First-principles data

Q: What does MACE-MPA-0 (machine-learned potential) give for C49 titanium disilicide(0 0 1) (Cmcm) (3.6 Å thick)?
A: The surface energy is 1.68 J m⁻².

Q: What does DFT (PBE) give for a 2D sheet of Hf2Sn2Se5S3 (remark: doubtful)?
A: The electron work function is 6.36 eV.

Task: estimate the DFT (PBE) result for a slab cut parallel to the (110) plane of mercury telluride (about 12 Å thick, with sulfur in place of the outermost tellurium).
Answer: ionisation energy 5.18 eV

Q: What does DFT (PBE) give for Ca3La (Pm-3m)?
A: The ρ_calc is 2.598 g cm⁻³, the average nearest-neighbor distance is 3.883 Å, the lattice constant a is 5.492 Å, the Ca–neighbour distance averaged over the 12 closest atoms is 3.883 Å and the La–neighbour distance averaged over the 12 closest atoms is 3.883 Å.

Task: estimate the DFT (PBE) result for face-centered cubic cobalt.
Answer: lattice constant a 3.516 Å, ρ_calc 9.005 g cm⁻³, average nearest-neighbor distance 2.486 Å and Co–neighbour distance averaged over the 12 closest atoms 2.486 Å
Measurements on it find a = 3.545 Å (fcc, bulk) and a density of 8.8 g/cm³ (fcc, 298 K).

Q: What does optB86b-vdW give for TiGeSi(1 1 0) (F222) (4.2 Å thick) (remark: doubtful)?
A: The electron work function is 4.04 eV.

Q: What does r2SCAN meta-GGA give for the (100) surface of HfTi5N6 (C2/m) (12.9 Å film)?
A: The density of states within about 0.2 eV of the Fermi energy is 0.432 states/eV per atom.

Q: What does optB88-vdW give for TaNbP2(0 1 0) (Pc) (14.1 Å thick) (remark: doubtful: so small a gap may close between the k-points)?
A: The calculated band gap is 0.02 eV.

Q: What does Tersoff (force field) give for CSi3(11-20) (R3m) (9.9 Å thick)?
A: The surface energy is 1.09 J m⁻².

Task: estimate the DFT (PBE) result for FeCoPd (I4mm).
Answer: lattice constant a 2.816 Å, lattice parameter c 9.852 Å, ρ_calc 9.407 g cm⁻³, average nearest-neighbor distance 2.492 Å and minimum interatomic distance 2.401 Å

Task: estimate the DFT (PBEsol) result for substitutional Ge on the Ga site in InGaS3 (R32) (x_Ge = 25%) (remark: doubtful: the moment doesn't fit the electron count, so bands are partly filled on this k-mesh).
Answer: calculated gap between the highest occupied and lowest unoccupied levels 0.000 eV

Q: What does r2SCAN meta-GGA give for yttrium niobate (P2_1)?
A: The lattice constant a is 5.196 Å, the cell parameter along the b axis is 5.193 Å and the lattice parameter c is 5.380 Å.

Q: What does DFT-LDA give for a sheet of TlI (Cmcm) (3 layers)?
A: The ionisation energy is 5.34 eV.
Experiment gives TlI (Cmcm) an ionisation energy of 5.6 eV (photoelectric emission).

Task: estimate the r2SCAN meta-GGA result for a neutral H interstitial in LaAu (Cmcm) (under -0.5% of biaxial strain in the (001) plane, 24-atom cell).
Answer: density of states within about 0.4 eV of the Fermi energy 0.712 states/eV per atom

Task: estimate the MEAM (force field) result for nickel(0 0 1) (21.1 Å thick).
Answer: surface energy 1.94 J m⁻²
Experiment gives Ni (Fm-3m) a mean surface energy of 2.28 J/m² (solid-vapor surface).

Task: estimate the optB88-vdW result for V2W3(1 1 0) (C2/m) (8.2 Å thick) (remark: doubtful: it includes the strain energy of another functional's geometry).
Answer: surface energy 3.46 J m⁻²

Task: estimate the DFT (PBEsol) result for GeSi4C4Sn (P3m1).
Answer: density of states within about 0.4 eV of the Fermi energy 0.179 states/eV per atom

Q: What does DFT (PBEsol) give for Zn substituting for Ag (site 2 of 3) in NaAgCl2 (P3m1) (1 in 9) (remark: doubtful: the moment doesn't fit the electron count, so bands are partly filled on this k-mesh)?
A: The total magnetization of the cell is 0.778 μ_B and the largest single-site spin moment (m_max) is 0.279 μ_B.

Task: estimate the HSE06 hybrid DFT result for MgZnSe2(11-20) (R3m) (12.2 Å thick).
Answer: calculated band gap 3.18 eV

Task: estimate the PBE+D3(BJ) result for a neutral vacancy on the Mo sublattice in TaMoSSe3 (P3m1) (periodic cell with 24 atoms).
Answer: average outward breathing displacement of the defect's nearest neighbours 0.008 Å and largest displacement of a host atom 0.107 Å

Task: estimate the PBE+D3(BJ) result for MgPb(1 0 0) (Pmma) (13.3 Å thick).
Answer: calculated band gap 0.00 eV

Q: What does SevenNet-l3i5 (machine-learned potential) give for a neutral Zr vacancy in CuZr2Sb3 (P-4m2) (24-atom cell, from the pure elements)?
A: The E_f is 2.24 eV.

Task: estimate the Stillinger-Weber (force field) result for zinc selenide(1 1 0) (13.9 Å thick).
Answer: surface energy 0.95 J m⁻²
When the (110) surface of ZnSe (F-43m) is measured, the surface energy is 0.6 J/m² ((110) face, fracture energy, fracture experiments).

Task: estimate the DFT (PBE) result for NaGeNO(1 0 0) (Pca2_1) (14.0 Å thick).
Answer: ionisation energy 5.54 eV

Task: estimate the DFT (PBE) result for TaP4(0 0 1) (C2/c) (8.3 Å thick).
Answer: electron work function 5.13 eV

Q: What does DFT (PBE) give for In2AlN3 (Cmc21)?
A: The lattice constant a is 3.405 Å, the cell parameter along the b axis is 17.93 Å and the lattice parameter c is 5.517 Å.

Q: What does DFT (PBE) give for wurtzite zinc sulfide(10-10) (P6_3mc) (16.4 Å thick)?
A: The calculated band gap is 2.30 eV.
Experimentally, bulk ZnS (2H, P63mc) has a band gap of 3.91 eV (2 K, gap at Gamma).

Task: estimate the DFT (PBEsol) result for B2 MgAg(1 1 0) (Pm-3m) (11.6 Å thick).
Answer: average nearest-neighbor distance 2.813 Å, geometric slab thickness excluding atomic radii 9.450 Å and minimum interatomic distance 2.770 Å

Q: What does DFT (PBE) give for VMoN2(10-10) (P-3m1) (4.8 Å thick) (remark: doubtful: it includes the strain energy of another functional's geometry)?
A: The surface energy is 1.99 J m⁻².

Task: estimate the DFT (PBE) result for a neutral In-on-Sb antisite in In2SbAs (P-4m2) (under +2% of biaxial strain in the (001) plane, 32-atom cell).
Answer: average outward breathing displacement of the defect's nearest neighbours -0.016 Å and largest displacement of a host atom 0.083 Å

Task: estimate the DFT (PBE) result for Be4SeS3 (P-43m).
Answer: ρ_calc 2.889 g cm⁻³, average nearest-neighbor distance 2.135 Å, lattice constant a 4.951 Å, Se–neighbour distance averaged over the 4 closest atoms 2.202 Å and S–neighbour distance averaged over the 4 closest atoms 2.125 Å

Q: What does MACE-MPA-0 (machine-learned potential) give for Y3Au2(1 0 0) (P4/mbm) (12.1 Å thick)?
A: The surface energy is 0.89 J m⁻².